Computed values

| formula | symmetry | system | functional | remark | result |
|---|---|---|---|---|---|
| monoclinic Ga2O3 | - | (Si_Ga + Fe_Ga) complex, most stable configuration of each charge state | HSE06 | the supercell may bias an open shell's anisotropy; not checked against measurements | change in defect formation energy at -1.5% volumetric strain under hydrostatic deformation, charge state 0 2 meV; change in defect formation energy at +1.5% volumetric strain under hydrostatic deformation, charge state 0 -6 meV; strain-induced shift in formation energy under -2% in-plane biaxial strain on (001), charge state q = 0 53 meV; strain-induced shift in formation energy under +2% in-plane biaxial strain on (001), charge state q = 0 -79 meV; change in defect formation energy at -1% strain under uniaxial stress along [100], charge state 0 12 meV; change in defect formation energy at +1% strain under uniaxial stress along [100], charge state 0 -14 meV |
| alpha-quartz SiO2 | P3_221, trigonal | (S_O + Ga_Si) complex, most stable configuration of each charge state | HSE06 | not checked against measurements | formation energy relative to the unstrained crystal at -1.5% hydrostatic volume strain, charge -1, Fermi energy at the valence band edge 96 meV; formation energy relative to the unstrained crystal at +1.5% hydrostatic volume strain, charge -1, Fermi energy at the valence band edge -93 meV; change in defect formation energy at -2% biaxial strain in the (001) plane for charge state -1, with the Fermi level at the VBM 264 meV; change in defect formation energy at +2% biaxial strain in the (001) plane for charge state -1, with the Fermi level at the VBM -256 meV; E_form(ε = -1%) − E_form(ε = 0), uniaxial σ ∥ [100], q = -1, EF = EV, lowest-energy orientation 34 meV; E_form(ε = +1%) − E_form(ε = 0), uniaxial σ ∥ [100], q = -1, EF = EV, lowest-energy orientation -103 meV |
| zinc-blende GaAs | F-43m, cubic | (Li_i + Be_Ga) complex, most stable configuration of each charge state | HSE06 | - | change in defect formation energy at -1.5% volumetric strain under hydrostatic deformation, charge state 0 -45 meV; change in defect formation energy at +1.5% volumetric strain under hydrostatic deformation, charge state 0 42 meV; formation energy shift for q = 0 under -2% in-plane biaxial strain on (001), energetically preferred orientation -69 meV; formation energy shift for q = 0 under +2% in-plane biaxial strain on (001), energetically preferred orientation 63 meV; change in defect formation energy at -1% strain under uniaxial stress along [110] for charge state 0, most favorable orientation -19 meV; change in defect formation energy at +1% strain under uniaxial stress along [110] for charge state 0, most favorable orientation 13 meV |
| wurtzite AlN | P63mc | S on N's site next to Zr on Al's site, in its lowest form at each charge | HSE06 | not checked against measurements | formation energy relative to the unstrained crystal at -1.5% hydrostatic volume strain, charge +1, Fermi energy at the valence band edge 429 meV; formation energy relative to the unstrained crystal at +1.5% hydrostatic volume strain, charge +1, Fermi energy at the valence band edge -416 meV; change in defect formation energy at -2% biaxial strain in the (001) plane for charge state +1, with the Fermi level at the VBM 837 meV; change in defect formation energy at +2% biaxial strain in the (001) plane for charge state +1, with the Fermi level at the VBM -783 meV; E_form(ε = -1%) − E_form(ε = 0), uniaxial σ ∥ [100], q = +1, EF = EV, lowest-energy orientation 118 meV; E_form(ε = +1%) − E_form(ε = 0), uniaxial σ ∥ [100], q = +1, EF = EV, lowest-energy orientation -164 meV |
| monoclinic HfO2 | - | (H_i + Sc_Hf) complex, most stable configuration of each charge state | HSE06 | the supercell may bias an open shell's anisotropy; not checked against measurements | formation energy relative to the unstrained crystal at -1.5% hydrostatic volume strain, charge +1, Fermi energy at the valence band edge 12 meV; formation energy relative to the unstrained crystal at +1.5% hydrostatic volume strain, charge +1, Fermi energy at the valence band edge -35 meV; change in defect formation energy at -2% biaxial strain in the (001) plane for charge state +1, with the Fermi level at the VBM 95 meV; change in defect formation energy at +2% biaxial strain in the (001) plane for charge state +1, with the Fermi level at the VBM -145 meV; ΔEf (q = +1, EF = E_VBM) at -1% strain under uniaxial stress along [100] 12 meV; ΔEf (q = +1, EF = E_VBM) at +1% strain under uniaxial stress along [100] -22 meV |
| diamond-cubic Ge | Fd-3m, cubic | Ag_Ge defect, most stable configuration of each charge state | HSE06 | the spin is unsure; a charge isn't stable at this strain | formation energy relative to the unstrained crystal at -1.5% hydrostatic volume strain, charge +1, Fermi energy at the valence band edge 37 meV; formation energy relative to the unstrained crystal at +1.5% hydrostatic volume strain, charge +1, Fermi energy at the valence band edge -38 meV; formation energy relative to the unstrained crystal at +2% biaxial strain in the (001) plane, most stable orientation, defect charge +1, Fermi energy at the valence band edge -52 meV; E_form(ε = -1%) − E_form(ε = 0), uniaxial σ ∥ [110], q = +1, EF = EV, lowest-energy orientation 8 meV; E_form(ε = +1%) − E_form(ε = 0), uniaxial σ ∥ [110], q = +1, EF = EV, lowest-energy orientation -30 meV |
| β-Si3N4 | P63/m | C on Si's site next to C on Si's site, in its lowest form at each charge | HSE06 | the pair may not be bound; not checked against measurements | change in defect formation energy at -1.5% volumetric strain under hydrostatic deformation, charge state 0 -252 meV; change in defect formation energy at +1.5% volumetric strain under hydrostatic deformation, charge state 0 223 meV; strain-induced shift in formation energy under -2% in-plane biaxial strain on (001), charge state q = 0 -466 meV; strain-induced shift in formation energy under +2% in-plane biaxial strain on (001), charge state q = 0 277 meV; change in defect formation energy at -1% strain under uniaxial stress along [100] for charge state 0, most favorable orientation -122 meV; change in defect formation energy at +1% strain under uniaxial stress along [100] for charge state 0, most favorable orientation 6 meV |
| zircon-type HfSiO4 | - | (H_i + Ti_Hf) complex, most stable configuration of each charge state | HSE06 | the pair may not be bound; the supercell may bias an open shell's anisotropy; not checked against measurements | formation energy relative to the unstrained crystal at -1.5% hydrostatic volume strain, charge -2, Fermi energy at the valence band edge 52 meV; formation energy relative to the unstrained crystal at +1.5% hydrostatic volume strain, charge -2, Fermi energy at the valence band edge -68 meV; change in defect formation energy at -2% biaxial strain in the (001) plane for charge state -2, with the Fermi level at the VBM -110 meV; change in defect formation energy at +2% biaxial strain in the (001) plane for charge state -2, with the Fermi level at the VBM 11 meV; E_form(ε = -1%) − E_form(ε = 0), uniaxial σ ∥ [100], q = -2, EF = EV, lowest-energy orientation -48 meV; E_form(ε = +1%) − E_form(ε = 0), uniaxial σ ∥ [100], q = -2, EF = EV, lowest-energy orientation -17 meV |
| 4H-SiC | - | (Ti_Si + Be_Si) complex, most stable configuration of each charge state | HSE06 | not checked against measurements | formation energy relative to the unstrained crystal at -1.5% hydrostatic volume strain, charge -1, Fermi energy at the valence band edge 100 meV; formation energy relative to the unstrained crystal at +1.5% hydrostatic volume strain, charge -1, Fermi energy at the valence band edge -105 meV; change in defect formation energy at -2% biaxial strain in the (001) plane for charge state -1, with the Fermi level at the VBM 200 meV; change in defect formation energy at +2% biaxial strain in the (001) plane for charge state -1, with the Fermi level at the VBM -491 meV; E_form(ε = -1%) − E_form(ε = 0), uniaxial σ ∥ [100], q = -1, EF = EV, lowest-energy orientation -24 meV; E_form(ε = +1%) − E_form(ε = 0), uniaxial σ ∥ [100], q = -1, EF = EV, lowest-energy orientation -121 meV |
| monoclinic ZrO2 | P21/c | F on O's site next to Ti on Zr's site, in its lowest form at each charge | HSE06 | the supercell may bias an open shell's anisotropy; not checked against measurements | formation energy relative to the unstrained crystal at -1.5% hydrostatic volume strain, charge -1, Fermi energy at the valence band edge 18 meV; formation energy relative to the unstrained crystal at +1.5% hydrostatic volume strain, charge -1, Fermi energy at the valence band edge -5 meV; change in defect formation energy at -2% biaxial strain in the (001) plane for charge state -1, with the Fermi level at the VBM 132 meV; change in defect formation energy at +2% biaxial strain in the (001) plane for charge state -1, with the Fermi level at the VBM -117 meV; ΔEf (q = -1, EF = E_VBM) at -1% strain under uniaxial stress along [100] 48 meV; ΔEf (q = -1, EF = E_VBM) at +1% strain under uniaxial stress along [100] -49 meV |
| sapphire (Al2O3) | - | (Si_Al + Ge_Al) complex, most stable configuration of each charge state | HSE06 | not checked against measurements | change in defect formation energy at -1.5% volumetric strain under hydrostatic deformation, charge state 0 206 meV; change in defect formation energy at +1.5% volumetric strain under hydrostatic deformation, charge state 0 -204 meV; strain-induced shift in formation energy under -2% in-plane biaxial strain on (001), charge state q = 0 506 meV; strain-induced shift in formation energy under +2% in-plane biaxial strain on (001), charge state q = 0 -528 meV; change in defect formation energy at -1% strain under uniaxial stress along [100] for charge state 0, most favorable orientation 87 meV; change in defect formation energy at +1% strain under uniaxial stress along [100] for charge state 0, most favorable orientation -97 meV |
| wurtzite GaN | P63mc | Ca on Ga's site next to a vacancy of N, in its lowest form at each charge | HSE06 | not checked against measurements | formation energy relative to the unstrained crystal at -1.5% hydrostatic volume strain, charge +2, Fermi energy at the valence band edge 270 meV; formation energy relative to the unstrained crystal at +1.5% hydrostatic volume strain, charge +2, Fermi energy at the valence band edge -276 meV; change in defect formation energy at -2% biaxial strain in the (001) plane for charge state +2, with the Fermi level at the VBM 704 meV; change in defect formation energy at +2% biaxial strain in the (001) plane for charge state +2, with the Fermi level at the VBM -538 meV; E_form(ε = -1%) − E_form(ε = 0), uniaxial σ ∥ [100], q = +2, EF = EV, lowest-energy orientation 194 meV; E_form(ε = +1%) − E_form(ε = 0), uniaxial σ ∥ [100], q = +2, EF = EV, lowest-energy orientation -73 meV |